Within r2SCAN, a Ga atom (bonded to 5 O; to 4 O without the defect; 3.36 Å from the defect) at interstitial H (charge -1; as H on metal; nearest metals Ga at 1.7 Å, In at 1.8 Å, Zn at 3.0 Å, In at 3.0 Å and Zn at 3.1 Å) in non-crystalline In–Ga–Zn oxide with [In]:[Ga]:[Zn] = 2:1:2 (remark: not checked against measurements; a learned potential made the glass; usually not the lowest form at this charge; includes a lasting rearrangement of the glass; without the cell's charged background, about 0.2 eV higher per unit of positive charge; with the core hole its sign may differ) is found to have an initial-state Ga 1s binding energy relative to the average for gallium in the defect-free film of -0.01 eV and a Ga 1s binding energy shift in the initial-state approximation, relative to the same atom without the defect of -0.47 eV. An O atom (bonded to 2 Ga and 1 Zn at 1.82 to 1.98 Å) in amorphous Ga-Zn-O with Ga:Zn = 1:5 (defect-free, quenched sample 3) was studied in r2SCAN (remark: such values missed their lab check; a learned potential made the glass), where its C_Q(¹⁷O) equals 4.62 MHz and its asymmetry parameter of the nuclear quadrupole interaction equals 0.48. Ga-site Pd (PdGa) in zinc-blende GaP (F-43m) (net spin 3 μB at charge 0 and 2 μB at charge -1) was studied in HISS (remark: the spin is unsure; such values missed their lab check), where its Franck–Condon relaxation energy in charge state 0 after a vertical transition from charge state -1 equals 0.22 eV, its Huang–Rhys factor on the q = 0 potential energy surface, starting from the q = -1 structure equals 13, its effective phonon frequency ħΩ for charge state 0 in the 0/-1 configuration coordinate diagram equals 16 meV, its Franck–Condon relaxation energy in charge state -1 after a vertical transition from charge state 0 equals 0.20 eV, its Huang–Rhys factor on the q = -1 potential energy surface, starting from the q = 0 structure equals 12 and its effective phonon frequency ħΩ for charge state -1 in the 0/-1 configuration coordinate diagram equals 16 meV. Within PBEsol on HSE06 geometries, N on O's site next to N on O's site in hexagonal La2O3 (P-3m1) (charge +3, spin 1/2, on the O site with 4 La at a mean 2.39 Å and the O site with 4 La at a mean 2.39 Å, about Ci symmetry, nucleus: La with 6 O at 2.34 to 2.64 Å and 1 N at 2.99 Å, 2.99 Å from the atom with the most spin, mean of 2 alike) is found to have a spin-up minus spin-down electron count in the atom's Voronoi cell of 0.002 electrons. Within rev-vdW-DF2, the reaction H2* → 2 H* on Rh(211) precovered with 2.8 CH2CHCH2 per nm² (1.07 nm² cell) (remark: not checked against measurements; an adsorbed state may be short-lived; it may split as it lands) is found to have a ΔE_rxn (species adsorbed separately) of -0.55 eV. Within r2SCAN ΔSCF, a Hf atom (bonded to 5 O at 1.99 to 2.41 Å and 1 Mo at 3.44 Å; 2.0 Å from the defect's centre; 2.6 Å into the monoclinic HfO2(010) from the electrode's outer plane) at an O vacancy (1.7 Å into the monoclinic HfO2(010) from the electrode's outer plane) in a stack of Mo(110)/m-HfO2(010)/Mo(110) (+5.6 O/nm²) (remark: atoms' shifts narrowly missed their lab check; one small model of the interface; without the defect, a final state screened by an electron from the metal, up to 1 eV under the poorly screened one; a final state screened by an electron from the metal, up to 1 eV under the poorly screened one; the frozen core made Hf's shifts 21% too large in test molecules) is found to have a Hf 4f core-level shift (CLS) referenced to the same atom in the defect-free cell of -0.15 eV. the reaction Al(CH3)2Cl* → Al(CH3)Cl* + CH3* on Al-terminated θ-CuAl2(001) precovered with 1.1 iPr-amd per nm² (1.83 nm² cell, iPr-amd: N,N'-diisopropylacetamidinate) was studied in harmonic transition-state theory on optB88-vdW//rev-vdW-DF2 (remark: the same calculation in rev-vdW-DF2 missed its lab check on clean surfaces' barriers; may be too fast, as any rise to the separated fragments isn't counted), where its log10 of the rate constant of the forward reaction in s⁻¹ at 200 °C equals 5.6, its log10 of the rate constant of the forward reaction in s⁻¹ at 300 °C equals 6.6, its log10 of the rate constant of the forward reaction in s⁻¹ at 400 °C equals 7.3 and its log10 γ (reaction probability per gas-phase collision with the surface, no blocking by the layer, 300 °C) equals 0.0. The band of the O-H stretch of weakly hydrogen-bonded OH bonded to Hf (2 modes per cell) at the reacting site after the step Mo(CO)6 → Mo(CO)5* + CO on hydroxylated (-111) face of monoclinic-phase HfO2 with singly coordinated OH at 2.3 nm⁻² and bridging OH at 2.3 nm⁻² (1.3 nm² cell) was studied in PBEsol (remark: such values missed their lab check in r2SCAN+rVV10; the product may have lower forms), where its intensity-weighted centroid of the harmonic frequencies equals 3689 cm⁻¹. Within PBEsol on r2SCAN+rVV10 geometries, a parallel-plate capacitor of wurtzite-type Al0.67Sc0.33N(0001) with both Pt(111) plates grounded (8 cation planes thick, ordered alloy with zigzag chains of the rarer cation, fcc Pt strained to fit the film, abrupt single-domain model, with Ta in place of the metal of the electrode's first plane at its top interface, at the top electrode) (remark: the same calculation in r2SCAN+rVV10 missed its lab check; an electrode reconstructed; includes any change in the interface's bonding) is found to have a Φ_n(P away from electrode) − Φ_n(P toward electrode) of -0.92 eV. Hf-site Ni (NiHf) in hafnon (HfSiO4) (charge -2, spin 1, about C2v symmetry, nucleus: O with 1 Si at 1.61 Å, 1 Hf at 2.16 Å and 1 Ni at 2.20 Å, 2.2 Å from the atom with the most spin, mean of 2 alike) was studied in HSE06, where its isotropic hyperfine interaction with the oxygen-17 nucleus equals -13.6 MHz, its anisotropic ¹⁷O hyperfine coupling constant b (A∥ = a + 2b) equals -2.18 MHz, its spin-up minus spin-down electron count in the atom's Voronoi cell equals 0.018 electrons, its s-orbital spin population in the atom's PAW sphere equals 0.003 electrons and its site-projected net spin of p character (PAW sphere) equals 0.014 electrons. Within r2SCAN, an O atom (neighbours Ga at 2.00 Å (which has 4 O), Ga at 2.07 Å (5 O), Zn at 2.14 Å (4 O), In at 2.16 Å (5 O); 2.42 Å from the defect) at an O vacancy holding one H (charge +1; as H on metal; the missing O was bonded to 3 In and 1 Ga; nearest metals Ga at 1.9 Å, In at 2.2 Å, In at 2.3 Å, In at 2.7 Å and Zn at 3.0 Å) in non-crystalline In–Ga–Zn oxide with [In]:[Ga]:[Zn] = 3:1:2 (remark: such values missed their lab check; a learned potential made the glass) is found to have a C_Q(¹⁷O) of 3.80 MHz and an asymmetry parameter of the nuclear quadrupole interaction of 0.76. Within r2SCAN, a Zn atom (bonded to 4 O; 3.87 Å from the defect) at an O vacancy holding one H (charge -1; as H on metal; the missing O was bonded to 2 Ga and 1 Zn; nearest metals Ga at 1.9 Å, Zn at 2.1 Å, Ga at 2.6 Å, Zn at 3.0 Å and Zn at 3.1 Å) in amorphous Ga-Zn oxide (Ga:Zn = 1:1) (remark: not checked against measurements; a learned potential made the glass; metals trap two of the electrons; without the cell's charged background, about 0.2 eV higher per unit of positive charge; with the core hole its sign may differ) is found to have an initial-state Zn 1s binding energy relative to the average for zinc in the defect-free film of 0.35 eV and a Zn 1s binding energy shift in the initial-state approximation, relative to the same atom without the defect of -0.06 eV.